free-standing (110) slab of tetragonal (P42/nmc) Hf0.5Zr0.5O2 with 6 cation layers, orientation given for a 3.6 Å × 3.6 Å × 5.2 Å cell, alternating hafnium and zirconium planes, biaxial strain ε = -1.5%, bare surfaces / r2SCAN+rVV10 (remark: not checked against measurements; it may have no barrier to the lower form; only metastable) / mean bond length of O bound to 2 cations (at the surface) 2.03 Å / mean Bader charge of O bound to 2 cations (at the surface) -1.27 e / mean bond length of O bound to 4 cations (at the surface) 2.23 Å / mean Bader charge of O bound to 4 cations (at the surface) -1.34 e
free-standing (001) slab of tetragonal (P42/nmc) HfO2 with 6 cation layers, indexing cell: 3.6 × 3.6 × 5.2 Å, supercell: 1×2, surfaces: bare / r2SCAN+rVV10 (remark: not checked against measurements; it may have no barrier to the lower form; only metastable) / mean bond length of O bound to 2 cations (at the surface) 2.02 Å / mean Bader charge of O bound to 2 cations (at the surface) -1.26 e / mean bond length of O bound to 4 cations (at the surface) 2.24 Å / mean Bader charge of O bound to 4 cations (at the surface) -1.33 e
a free-standing (111) film of 5 cation layers cut from polar orthorhombic (Pca21) ZrO2, polar axis c, at +3% biaxial strain, with 1 × (OH⁻ added on the positive face and H⁺ added on the negative face) per 49 Å² cell / r2SCAN+rVV10 (remark: not checked against measurements) / mean bond length of O bound to 2 cations (at the polarization's negative face) 2.06 Å / mean Bader charge of O bound to 2 cations (at the polarization's negative face) -1.31 e / mean bond length of O bound to 3 cations (at the polarization's negative face) 2.19 Å / mean Bader charge of O bound to 3 cations (at the polarization's negative face) -1.34 e / mean bond length of O bound to 4 cations (at the polarization's negative face) 2.22 Å / mean Bader charge of O bound to 4 cations (at the polarization's negative face) -1.34 e